First-principles data

## InGaZnO4 quenched into the amorphous state at 3 K ps⁻¹, random O atom, free of defects
LAK with a full core hole on r²SCAN geometries results
remark: such values missed their lab check; a learned potential made the glass
site-to-site variation (1σ) in the O K-edge XAS centroid energy across 32 sites: 0.29 eV
normalized first moment of the O K-edge XAS (528 to 548 eV, 1 eV broadening, aligned to the measured ZnO peak), averaged across the 6 sites with bonds to 2 Ga and 1 Zn: 538.70 eV
normalized first moment of the O K-edge XAS (528 to 548 eV, 1 eV broadening, aligned to the measured ZnO peak), averaged across the 3 sites with bonds to 1 Ga and 2 Zn: 538.74 eV
center of gravity of the O K-edge absorption from 528 to 548 eV (mean of the 3 sites coordinated to 2 In, 1 Ga and 1 Zn, with 1 eV broadening, energy scale calibrated to the measured ZnO peak): 538.36 eV
normalized first moment of the O K-edge XAS (528 to 548 eV, 1 eV broadening, aligned to the measured ZnO peak), averaged across the 3 sites with bonds to 3 In and 1 Ga: 538.39 eV
center of gravity of the O K-edge absorption from 528 to 548 eV (mean of the 3 sites coordinated to 1 In, 1 Ga and 1 Zn, with 1 eV broadening, energy scale calibrated to the measured ZnO peak): 538.55 eV